Simulation summary

| Formula | Space group | Theory | Result |
|---|---|---|---|
| cubic Ga3Ge | #221 | r2SCAN | occupation n_4p per Ge atom 2.4; normalized first moment of the occupied Ge 4p projected density of states about E_F -3.84 eV |
| Co7B3 | P63mc | r2SCAN | occupation n_3d per Co atom 7.8; normalized first moment of the occupied Co 3d projected density of states about E_F -2.84 eV; occupation n_2p per B atom 2.8; normalized first moment of the occupied B 2p projected density of states about E_F -4.97 eV |
| triclinic C5H12CuIN2S | #2 | r²SCAN+rVV10 | occupation n_2p per C atom 2.9; occupied C 2p band center relative to the valence band maximum -6.73 eV; occupation n_3p per S atom 4.4; occupied S 3p band center relative to the valence band maximum -4.20 eV; occupation n_5p per I atom 5.7; occupied I 5p band center relative to the valence band maximum -2.10 eV |
| Y3Ga5 | Cmcm | r2SCAN | occupation n_4d per Y atom 2.1; normalized first moment of the occupied Y 4d projected density of states about E_F -1.99 eV; occupation n_4s per Ga atom 1.1; normalized first moment of the occupied Ga 4s projected density of states about E_F -6.18 eV; occupation n_4p per Ga atom 2.1; normalized first moment of the occupied Ga 4p projected density of states about E_F -2.61 eV |
| monoclinic C6H8AuN3 | #12 | r²SCAN+rVV10 | occupation n_1s per H atom 0.6; occupied H 1s band center relative to the valence band maximum -7.02 eV |
| orthorhombic Rh4BaNaP4 | #65 | r2SCAN | occupation n_5p per Ba atom 6.0; normalized first moment of the occupied Ba 5p projected density of states about E_F -14.01 eV; occupation n_4d per Rh atom 8.2; normalized first moment of the occupied Rh 4d projected density of states about E_F -3.99 eV; occupation n_3p per P atom 3.7; normalized first moment of the occupied P 3p projected density of states about E_F -4.56 eV |
| PrH2I | R-3m | r²SCAN+rVV10 | occupation n_5d per Pr atom 1.9; occupied Pr 5d band center relative to the valence band maximum -2.88 eV; occupation n_1s per H atom 1.2; occupied H 1s band center relative to the valence band maximum -3.07 eV; occupation n_5p per I atom 5.2; occupied I 5p band center relative to the valence band maximum -2.35 eV |
| monoclinic AcNaI4 | #12 | r²SCAN+rVV10 | occupation n_6d per Ac atom 1.8; occupation n_5f per Ac atom 0.5; occupied Ac 5f band center relative to the valence band maximum -2.09 eV; occupation n_5p per I atom 5.3; occupied I 5p band center relative to the valence band maximum -1.33 eV |
| rhombohedral Cr3MnTe8 | #166 | r²SCAN+rVV10 | occupation n_3d per Mn atom 5.5; normalized first moment of the occupied Mn 3d projected density of states about E_F -3.14 eV; occupation n_3d per Cr atom 4.9; normalized first moment of the occupied Cr 3d projected density of states about E_F -1.85 eV; occupation n_5s per Te atom 1.9; normalized first moment of the occupied Te 5s projected density of states about E_F -10.90 eV |
| ScRuH3 | Cmc21 | r2SCAN | occupation n_3d per Sc atom 1.8; occupied Sc 3d band center relative to the valence band maximum -2.70 eV; occupation n_4d per Ru atom 7.5; occupied Ru 4d band center relative to the valence band maximum -2.10 eV; occupation n_1s per H atom 1.2; occupied H 1s band center relative to the valence band maximum -5.70 eV |
| blue vitriol (CuSO4·5H2O) | - | r²SCAN+U+rVV10 | occupation n_3d per Cu atom 9.1; occupied Cu 3d band center relative to the valence band maximum -3.06 eV; occupation n_1s per H atom 0.4; occupied H 1s band center relative to the valence band maximum -7.25 eV; occupation n_3p per S atom 1.2; occupied S 3p band center relative to the valence band maximum -6.09 eV |
| Ac3AlS6 | Cmc21 | r²SCAN+rVV10 | occupation n_3p per Al atom 1.6; occupation n_6d per Ac atom 1.7; occupation n_5f per Ac atom 0.5; occupied Ac 5f band center relative to the valence band maximum -2.35 eV; occupation n_3p per S atom 4.7; occupied S 3p band center relative to the valence band maximum -1.76 eV |
| monoclinic Co2Ho3Ge4 | #12 | r2SCAN | occupation n_4p per Ge atom 3.0; normalized first moment of the occupied Ge 4p projected density of states about E_F -3.12 eV |
| hexagonal Al3Ru2NiU3 | #189 | r2SCAN | occupation n_4d per Ru atom 7.2; normalized first moment of the occupied Ru 4d projected density of states about E_F -2.69 eV; occupation n_3p per Al atom 1.9; normalized first moment of the occupied Al 3p projected density of states about E_F -2.87 eV |
| monoclinic Al11PtMg17 | #8 | r2SCAN | occupation n_5d per Pt atom 9.3; normalized first moment of the occupied Pt 5d projected density of states about E_F -3.90 eV; occupation n_3p per Al atom 3.1; normalized first moment of the occupied Al 3p projected density of states about E_F -3.21 eV |
| NaTl2InBr6 | R-3 | r²SCAN+rVV10 | occupation n_6s per Tl atom 2.0; occupied Tl 6s band center relative to the valence band maximum -3.20 eV; occupation n_6p per Tl atom 0.7; occupation n_5s per In atom 0.9; occupied In 5s band center relative to the valence band maximum -5.89 eV; occupation n_5p per In atom 1.5 |